Computed values

Ni₂AsBi [#187]
functional: PET-OMat-S (machine-learned potential)
lowest ω_opt(Γ) (< 0 if imaginary): 111.5 cm⁻¹

CeMn₂Ge₂ [#139], neutral cerium antisite on the manganese site, cell size N_atoms = 25
functional: DFT (PBEsol)
remark: doubtful
spin polarization near E_F: -15.63 %
total magnetic moment per cell: 16.74 μ_B

R8 Si (10-11) [#148], film thickness: 15.1 Å, termination: H
functional: DFT (LDA)
calculated E_g^dir: 0.628 eV
experiment: bulk Si (diamond, Fd-3m): smallest direct gap = 3.4 eV (approximate)

ordered GeS₀.₂₅Te₀.₇₅ [#6], neutral germanium vacancy defect (next to 1 S and 5 Te), cell size N_atoms = 32
functional: AM05
calculated maximum bandgap in the neighbourhood of the Fermi energy: 0.265 eV
calculated occupied-unoccupied gap: 0.000 eV